Task: estimate the r²SCAN result for the Nb-Au-Al compound NbAuAl (P4122).
Answer: bulk modulus K 177 GPa

Task: estimate the GGA-PBE result for the Sc-Co-Cu-Ga compound Sc2CoCuGa2 (P21/m).
Answer: bulk modulus K 103 GPa